| crystal | method | remark | energy change of the surface reaction, each species adsorbed on its own [eV] |
|---|---|---|---|
| the reaction CH3NHCH* → CH3NHC* + H* on Mo(110) | r²SCAN+rVV10//rev-vdW-DF2 | not checked against measurements | -0.62 |